First-principles data

Within r2SCAN-D4//ωB97X-D3(BJ), the gas-phase dissociative electron attachment e⁻ + SiHFBr → SiHBr + F⁻ (remark: not checked against measurements) is found to have a 0 K thermochemical limit for the reaction of 2.06 eV.